In₃Ga₂P₃As₂ (space group Imm2), biaxially strained by -0.75% in the (010) plane by SevenNet-0 (machine-learned potential) → strain energy 0.870 meV/atom, half-trace of the in-plane stress tensor (compression negative) -0.739 GPa
Sc₃InN₄ (space group C2/m), biaxially strained by +0.75% in the (001) plane by PET-OMat-S (machine-learned potential) → strain energy 1.466 meV/atom, half-trace of the in-plane stress tensor (compression negative) 2.622 GPa
IrCo₄Al₇ (space group Pmmm), biaxially strained by +1% in the (001) plane by PET-OMat-S (machine-learned potential) → strain energy 3.174 meV/atom, half-trace of the in-plane stress tensor (compression negative) 3.337 GPa
SnGe₂Se₃ (space group P-3m1), biaxially strained by +1% in the (0001) plane by AM05 → strain energy 1.371 meV/atom, half-trace of the in-plane stress tensor (compression negative) 0.965 GPa
germanium monosulfide (space group R3m), biaxially strained by +0.75% in the (0001) plane by PET-OMat-S (machine-learned potential) → strain energy 0.703 meV/atom, half-trace of the in-plane stress tensor (compression negative) 0.593 GPa
CoNiF4 (space group P21/c), -2.25% uniaxial strain along [010] by SevenNet-l3i5 (machine-learned potential) → strain energy 0.948 meV/atom, applied uniaxial stress (σ > 0 for tension) -1.108 GPa
NiAl (space group R-3m), -1.6% uniaxial strain along [1-100] by MACE-MPA-0 (machine-learned potential) → strain energy 1.217 meV/atom, applied uniaxial stress (σ > 0 for tension) -1.856 GPa
InGaSe2, sheet, +1.5% biaxial strain in its plane by r2SCAN → strain energy 4.156 meV/atom, avg. in-plane σ_2D (tension > 0) 1.259 N/m
VMoN₂ (space group P-3m1), +1% strain applied along the [0001] axis by SevenNet-l3i5 (machine-learned potential) → strain energy 2.129 meV/atom, applied uniaxial stress (σ > 0 for tension) 7.177 GPa
diamond (carbon), biaxially strained by -3% in the (001) plane by MEAM (force field) → strain energy 20.12 meV/atom, half-trace of the in-plane stress tensor (compression negative) -19.39 GPa
RuWO₅ (space group Amm2), biaxially strained by -0.75% in the (100) plane by PET-OMat-S (machine-learned potential) → strain energy 2.019 meV/atom, half-trace of the in-plane stress tensor (compression negative) -3.413 GPa
Ag3AuI4 (space group P3m1), -0.5% biaxial strain in the (0001) plane by PET-OMAD-S+D3(BJ) (machine-learned potential) → strain energy 0.278 meV/atom, half-trace of the in-plane stress tensor (compression negative) -0.321 GPa
BaSrGa4Te8 (space group C2), +0.75% uniaxial strain along [001] by PBEsol → strain energy 0.205 meV/atom, applied uniaxial stress (σ > 0 for tension) 0.324 GPa
Ge₂SiN₄ (space group P2₁/m), +2% strain along the [100] axis, no transverse cell relaxation by SevenNet-l3i5 (machine-learned potential) → strain energy 4.201 meV/atom, applied uniaxial stress (σ > 0 for tension) 5.623 GPa
MoWS4 (space group P-6m2), +2% biaxial strain in the (0001) plane by GFN1-xTB (tight binding) (remark: doubtful: it relaxed to a cell whose proportions differ from the given one's by over 8%) → strain energy 8.872 meV/atom, half-trace of the in-plane stress tensor (compression negative) 3.979 GPa
CaBe₂As₂ (space group P-3m1), +1% strain applied along the [0001] axis by PBEsol → strain energy 0.685 meV/atom, applied uniaxial stress (σ > 0 for tension) 1.333 GPa